NaLi7O4 (Cm); revTPSS (remark: doubtful: it includes the strain energy of another functional's geometry); energy of formation: -1.7 eV per atom